formula; space group; functional; result
tetragonal PbSrSn2O6; I-42m; r²SCAN+rVV10; reciprocal of the direction-averaged inverse hole effective mass 1.363 m0
tetragonal Ti3CN2; I4/mmm; PBEsol; "average DOS within approximately ±0.2 eV of the Fermi level 0.345 states/eV per atom; orientationally averaged unscreened plasma frequency 6.270 eV; bare in-plane plasma frequency ωp,ab 6.747 eV; ħω_p,c 5.187 eV; bulk resistivity × MFP, directional mean 8.248 10⁻¹⁶ Ω m²; ρ0λ within the basal plane 7.284 10⁻¹⁶ Ω m²"